Relaxed structures from a DFT study of the etch step *AlCl2 + HCl(g) → *AlCl2-Cl + H (on 1 Cl) (HCl splitting its H-Cl bond; once the site has reacted with 2 HCl) on bare α-Al2O3(1-102)

They can include metastable forms, forms that only their symmetry keeps from distorting, and reference structures, such as a clean host or a free molecule. Many lattices were held, and may come from another functional. Learned potentials proposed many of the starting structures, and made any amorphous part.

A slab (60 Al, 3 Cl, 3 H and 90 O atoms), relaxed in r2SCAN+rVV10 with the first 50 atoms held:
156
Lattice="10.7983 0 0 0.6738 11.2722 0 0 0 27.5" pbc="T T F"
O 1.942 0.214 6
O 6.597 0.615 6
O 8.556 2.468 6
O 2.412 2.869 6
O 4.371 4.723 6
O 9.026 5.123 6
O 10.985 6.977 6
O 4.841 7.378 6
O 6.8 9.231 6
O 0.657 9.632 6
Al 8.32 0.701 6.405
Al 1.066 1.7 6.405
Al 4.136 2.955 6.405
Al 7.68 3.955 6.405
Al 10.75 5.21 6.405
Al 3.495 6.209 6.405
Al 6.565 7.464 6.405
Al 10.109 8.464 6.405
Al 2.38 9.719 6.405
Al 5.924 10.718 6.405
O 10.227 0.906 6.92
O 4.373 1.151 6.92
O 6.042 3.16 6.92
O 10.987 3.405 6.92
O 1.858 5.415 6.92
O 6.802 5.66 6.92
O 8.472 7.669 6.92
O 2.617 7.914 6.92
O 4.287 9.924 6.92
O 9.231 10.169 6.92
Al 2.884 0.315 7.686
Al 6.163 1.457 7.686
Al 9.498 2.569 7.686
Al 1.979 3.712 7.686
Al 5.314 4.824 7.686
Al 8.592 5.966 7.686
Al 1.129 7.078 7.686
Al 4.408 8.221 7.686
Al 7.743 9.333 7.686
Al 11.021 10.475 7.686
O 7.975 1.323 8.135
O 1.775 1.754 8.135
O 3.791 3.577 8.135
O 8.389 4.008 8.135
O 10.404 5.831 8.135
O 4.204 6.263 8.135
O 6.22 8.086 8.135
O 10.818 8.517 8.135
O 2.035 10.34 8.135
O 6.633 10.772 8.135
O 5.49 1.717 9.411
O 10.093 2.151 9.415
O 1.302 3.975 9.409
O 5.912 4.406 9.407
O 7.917 6.24 9.407
O 1.728 6.66 9.407
O 3.731 8.487 9.409
O 8.332 8.923 9.412
O 10.339 10.744 9.412
O 4.152 11.172 9.41
Al 8.594 0.929 9.807
Al 1.11 2.044 9.806
Al 4.41 3.168 9.796
Al 7.722 4.294 9.806
Al 11.027 5.432 9.8
Al 3.538 6.56 9.804
Al 6.835 7.702 9.8
Al 10.145 8.828 9.801
Al 2.656 9.949 9.81
Al 5.952 11.082 9.801
O 7.09 0.105 10.518
O 1.225 0.337 10.476
O 2.916 2.344 10.495
O 7.846 2.591 10.514
O 9.527 4.601 10.49
O 3.665 4.846 10.503
O 5.34 6.861 10.492
O 10.279 7.112 10.485
O 1.151 9.117 10.494
O 6.089 9.374 10.504
Al 3.013 0.632 11.211
Al 6.361 1.744 11.224
Al 9.687 2.89 11.189
Al 2.153 3.995 11.19
Al 5.471 5.16 11.166
Al 8.778 6.286 11.155
Al 1.295 7.41 11.164
Al 4.584 8.546 11.194
Al 7.882 9.673 11.2
Al 11.225 10.789 11.205
O 4.837 0.576 11.598
O 9.451 0.967 11.59
O 0.69 2.781 11.591
O 5.29 3.219 11.554
O 7.278 5.065 11.562
O 1.093 5.474 11.565
O 3.098 7.304 11.572
O 7.697 7.744 11.569
O 9.698 9.563 11.575
O 3.52 9.989 11.581
O 8.988 3.189 12.841
O 9.39 5.889 12.828
O 0.622 7.687 12.83
O 2.358 0.885 12.852
O 2.8 3.6 12.868
O 4.772 5.419 12.867
O 5.216 8.078 12.852
O 7.199 9.988 12.876
O 1.02 10.385 12.877
O 6.922 1.359 12.959
Al 4.618 3.509 13.21
Al 5.313 0.17 13.332
Al 8.752 1.266 13.297
Al 7.913 4.653 13.268
Al 0.393 5.769 13.264
Al 3.696 6.91 13.295
Al 7.013 7.982 13.281
Al 10.323 9.113 13.256
Al 1.391 2.27 13.371
Al 2.948 10.401 13.41
O 6.399 3.879 13.996
O 0.541 4.064 14.026
O 2.211 6.075 14.045
O 8.817 8.299 14.02
O 10.617 1.546 14.094
O 7.168 6.31 14.06
O 2.962 8.558 14.097
O 4.684 10.442 14.065
O 9.527 10.827 14.066
O 4.818 1.894 14.179
Al 2.34 4.335 14.52
Al 7.972 9.927 14.527
Al 9.743 3.248 14.555
Al 5.558 5.494 14.565
Al 9.058 6.498 14.575
Al 1.327 7.78 14.566
Al 4.877 8.73 14.59
Al 11.358 10.99 14.554
Al 6.668 2.168 14.715
O 8.405 2.074 14.969
O 4.121 4.243 15.024
O 8.836 4.728 14.955
O 10.784 6.586 14.958
O 4.643 6.941 14.989
O 6.619 8.815 15.008
O 11.163 9.215 14.956
O 6.415 0.176 15.14
O 2.222 2.625 15.127
O 2.231 10.963 15.118
H 2.03 0.42 15.539
Al 3.906 2.46 15.672
H 5.769 0.003 15.846
Cl 5.987 2.856 16.802
Cl 3.623 0.805 17.12
H 2.676 2.717 18.193
Cl 2.55 4.006 18.179

A slab (60 Al, 3 Cl, 3 H and 90 O atoms), relaxed in r2SCAN+rVV10 with the first 50 atoms held:
156
Lattice="10.7983 0 0 0.6738 11.2722 0 0 0 27.5" pbc="T T F"
O 1.942 0.214 6
O 6.597 0.615 6
O 8.556 2.468 6
O 2.412 2.869 6
O 4.371 4.723 6
O 9.026 5.123 6
O 10.985 6.977 6
O 4.841 7.378 6
O 6.8 9.231 6
O 0.657 9.632 6
Al 8.32 0.701 6.405
Al 1.066 1.7 6.405
Al 4.136 2.955 6.405
Al 7.68 3.955 6.405
Al 10.75 5.21 6.405
Al 3.495 6.209 6.405
Al 6.565 7.464 6.405
Al 10.109 8.464 6.405
Al 2.38 9.719 6.405
Al 5.924 10.718 6.405
O 10.227 0.906 6.92
O 4.373 1.151 6.92
O 6.042 3.16 6.92
O 10.987 3.405 6.92
O 1.858 5.415 6.92
O 6.802 5.66 6.92
O 8.472 7.669 6.92
O 2.617 7.914 6.92
O 4.287 9.924 6.92
O 9.231 10.169 6.92
Al 2.884 0.315 7.686
Al 6.163 1.457 7.686
Al 9.498 2.569 7.686
Al 1.979 3.712 7.686
Al 5.314 4.824 7.686
Al 8.592 5.966 7.686
Al 1.129 7.078 7.686
Al 4.408 8.221 7.686
Al 7.743 9.333 7.686
Al 11.021 10.475 7.686
O 7.975 1.323 8.135
O 1.775 1.754 8.135
O 3.791 3.577 8.135
O 8.389 4.008 8.135
O 10.404 5.831 8.135
O 4.204 6.263 8.135
O 6.22 8.086 8.135
O 10.818 8.517 8.135
O 2.035 10.34 8.135
O 6.633 10.772 8.135
O 5.49 1.715 9.412
O 10.093 2.152 9.415
O 1.303 3.976 9.409
O 5.912 4.405 9.407
O 7.915 6.24 9.409
O 1.729 6.66 9.407
O 3.733 8.487 9.41
O 8.331 8.923 9.414
O 10.339 10.744 9.412
O 4.152 11.172 9.411
Al 8.593 0.927 9.806
Al 1.111 2.044 9.804
Al 4.412 3.167 9.795
Al 7.722 4.295 9.806
Al 11.025 5.434 9.8
Al 3.54 6.565 9.805
Al 6.832 7.703 9.802
Al 10.145 8.827 9.801
Al 2.659 9.947 9.81
Al 5.951 11.079 9.801
O 7.09 0.104 10.519
O 1.226 0.338 10.476
O 2.916 2.344 10.495
O 7.846 2.589 10.514
O 9.526 4.601 10.49
O 3.668 4.846 10.502
O 5.341 6.862 10.498
O 10.279 7.112 10.486
O 1.152 9.117 10.493
O 6.087 9.374 10.507
Al 3.012 0.63 11.213
Al 6.362 1.74 11.224
Al 9.683 2.891 11.184
Al 2.156 4 11.181
Al 5.469 5.16 11.167
Al 8.774 6.29 11.157
Al 1.3 7.411 11.164
Al 4.585 8.546 11.211
Al 7.882 9.669 11.202
Al 11.227 10.788 11.203
O 4.836 0.575 11.601
O 9.451 0.967 11.588
O 0.689 2.782 11.588
O 5.292 3.214 11.553
O 7.276 5.063 11.563
O 1.095 5.474 11.564
O 3.099 7.305 11.574
O 7.69 7.745 11.575
O 9.7 9.563 11.574
O 3.522 9.992 11.584
O 8.985 3.189 12.838
O 9.391 5.887 12.826
O 0.622 7.686 12.829
O 2.356 0.885 12.855
O 2.804 3.595 12.86
O 4.769 5.41 12.869
O 5.201 8.087 12.875
O 7.2 9.992 12.875
O 1.024 10.385 12.875
O 6.92 1.357 12.962
Al 4.622 3.502 13.206
Al 5.311 0.153 13.331
Al 8.753 1.265 13.294
Al 1.38 2.275 13.345
Al 7.912 4.654 13.266
Al 0.393 5.776 13.259
Al 3.711 6.935 13.307
Al 6.985 7.988 13.291
Al 10.33 9.113 13.253
Al 2.96 10.393 13.415
O 6.396 3.873 14.001
O 0.542 4.066 14.015
O 2.215 6.078 14.042
O 8.83 8.298 14.012
O 10.618 1.55 14.085
O 7.17 6.307 14.055
O 2.951 8.562 14.095
O 4.687 10.445 14.087
O 9.533 10.827 14.061
O 4.814 1.886 14.191
Al 9.742 3.249 14.548
Al 2.34 4.337 14.493
Al 7.985 9.916 14.519
Al 11.361 10.99 14.549
Al 5.563 5.49 14.555
Al 9.057 6.503 14.567
Al 1.331 7.782 14.566
Al 6.672 2.159 14.713
Al 4.858 8.742 14.724
O 8.408 2.073 14.967
O 4.11 4.237 15.042
O 8.837 4.729 14.953
O 10.785 6.587 14.958
O 4.645 6.917 14.992
O 6.642 8.805 15.001
O 11.175 9.222 14.96
O 6.433 0.168 15.141
O 2.214 2.626 15.12
O 2.233 11.02 15.14
H 1.929 0.606 15.393
Al 3.899 2.468 15.667
H 6.485 11.247 15.859
Cl 5.991 2.818 16.803
Cl 4.15 9.075 17.04
H 3.988 10.405 17.03
Cl 3.469 1.06 17.333
